First-principles data

Calculations on interstitial C at the Σ75 (3 4̄ 0)/(2 1̄1 10) 52.2° asymmetric grain boundary in CsCl-type NiAl (site ranked 98 of 108 from the most stable by a learned potential, 0.81 solute atoms per nm²) with DFT-r2SCAN (remark: not checked against measurements; may depend on the cell's size) yield a ΔE_seg relative to the lowest-energy bulk site in NiAl (negative values favor segregation) of -0.01 eV.